DFT results

[HSE06 hybrid DFT] TaSbO5 (No. 63): calculated band gap = 4.0 eV
[DFT (PBEsol)] FeCoNi2 (No. 47), (001) in-plane biaxial strain of -2%: a-axis length = 2.392 Å, b = 3.479 Å, cell length c = 4.953 Å, mass density = 9.356 g cm⁻³, mean nearest-neighbour distance = 2.392 Å, smallest first-neighbour distance of nickel = 2.392 Å
[PBE+D3(BJ)] Ga5Al3Se8 (P3m1), +2% biaxial strain in the (0001) plane: CBM effective mass = 0.12 mₑ
[r2SCAN meta-GGA] ordered Sn0.0625Ge0.1875Si0.75 (No. 160): a-axis length = 3.921 Å, cell length c = 77.02 Å, mass density = 3.272 g cm⁻³, mean nearest-neighbour distance = 2.379 Å, smallest first-neighbour distance of germanium = 2.402 Å, largest Ge–ligand distance in the first coordination shell = 2.408 Å
[DFT (PBE)] Ni2ReSn (No. 225), constrained to the Ni2MnSn lattice: magnetization M = 0.4 μB per atom
[DFT (PBEsol)] Li2PdO2 (Immm): largest Li–ligand distance in the first coordination shell = 2.039 Å
[DFT-LDA] ordered Hf0.5Zr0.5O2 (No. 59), ε_[100] = -0.5%, uniaxial (remark: doubtful): harmonic mean of the directional hole effective masses = 1.152 mₑ
[DFT (PBEsol)] CdZn2O3 (No. 44), (001) in-plane biaxial strain of +0.75%: volume per atom = 13 Å^3/atom
[r2SCAN meta-GGA] Ga3Al5As8 (P3m1), +2.4% biaxial strain in the (11-20) plane: harmonic mean of the directional hole effective masses = 0.212 mₑ, strain energy per atom = 12.81 meV per atom, ⟨σ_∥⟩ (tension positive) = 3.695 GPa
[PBE+U] NaGdTiO4 (Pbcm): magnetization M = 1.0 μB per atom
[r2SCAN meta-GGA] tungsten(VI) oxide (No. 221), +2.4% biaxial strain in (001), no Poisson relaxation: mean nearest-neighbour distance = 1.927 Å, smallest first-neighbour distance of tungsten = 1.904 Å, largest W–ligand distance in the first coordination shell = 1.950 Å
[DFT (PBEsol)] GeSi3C3Sn (No. 8): density of states N(E) averaged over approximately E_F ± 0.2 eV = 0.072 states/eV per atom